Calculated properties

formula	space group	theory	remark	total magnetic moment per atom [Bohr magnetons per atom]
AlSc$_3$YLa$_3$O$_{12}$	P1, triclinic	r2SCAN	-	0.00
Cs$_{12}$C$_2$Te$_5$	P-62m, hexagonal	r2SCAN	-	0.00
InLa$_3$O$_6$	R3, rhombohedral	r2SCAN	-	0.00
TcReHf$_4$Ba$_6$O$_{18}$	P2/m, monoclinic	r2SCAN	-	0.00
cubic ZrPbO$_3$	-	r2SCAN	-	0.00
Hf$_6$Ge	Iba2, orthorhombic	r2SCAN	-	0.00
Na2W4O13	P-1	r2SCAN	-	0.00
Cr$_5$Ge	R-3m, rhombohedral	r2SCAN	-	0.00
V$_4$Si	Cmmm, orthorhombic	r2SCAN	-	0.00
RhCo$_2$	Pnma, orthorhombic	r2SCAN	-	1.57
Si2BP	I-42d	r2SCAN	-	0.00
V$_5$BiO$_{10}$	P1, triclinic	r2SCAN+U	-	0.44
SnHgCs$_2$	Cmcm, orthorhombic	HSEsol	-	0.00
NiAuO$_5$N	P2$_1$/c, monoclinic	r2SCAN+rVV10	-	0.00
Mn3InGaAs4	P3m1	r2SCAN+rVV10	-	1.21
V4MnFe2	P4/mmm	r2SCAN	-	0.00
AlSc$_2$MnO$_6$	P-6m2, hexagonal	r2SCAN	the magnetic order is undecided	0.00
MnAl2O5	Cmcm	HSE06	-	0.00
Au$_3$SbSe$_4$	Pm-3m, cubic	r2SCAN+rVV10	-	0.00
NiCo$_{12}$	R-3, rhombohedral	r2SCAN	-	1.75
V$_4$CP$_2$	P-62m, hexagonal	r2SCAN	-	0.00
NiBBi	Pc, monoclinic	r2SCAN+rVV10	-	0.00
NiScSi$_3$	Cmmm, orthorhombic	r2SCAN	-	0.00
Ag$_2$CaS$_2$	I4$_1$/amd, tetragonal	r2SCAN	-	0.00